Q: What does HSE06 + SOC give for Ge0.875Sn0.125/Ge on Ge(001) (remark: the electron barrier from the first layer into the second missed its lab check)?
A: The conduction band offset (Ge relative to Ge₀.₈₇₅Sn₀.₁₂₅) is 0.028 eV, the valence band offset (Ge₀.₈₇₅Sn₀.₁₂₅ relative to Ge) is 0.226 eV and the calculated energy gap of Ge₀.₈₇₅Sn₀.₁₂₅ is 0.461 eV.